Computed values

Ag5Al (space group P4/mmm), at 1.5 GPa by r²SCAN => change in volume -1.358 %
NaAlPH (space group P63mc), at 2.5 GPa by r²SCAN => change in volume -5.472 %
MgZnSSe (space group P63mc), at 2 GPa by r²SCAN => change in volume -2.948 %
beta-SrCN2 (space group R-3m), at 2 GPa by GGA-PBEsol => change in volume -3.070 %
MoN2 (space group P63/mmc), under an applied pressure of 20 GPa by r²SCAN => change in volume -5.172 %
Au2Cu3 (space group I4/mmm), at 6 GPa by r²SCAN => change in volume -3.455 %
Pt5S3Se5Te2 (space group P3m1), under an applied pressure of 2 GPa by r2SCAN+D3(BJ) => change in volume -5.098 %
K2Rb3CsAs2 (space group P3m1), under an applied pressure of 1 GPa by r²SCAN => change in volume -6.406 %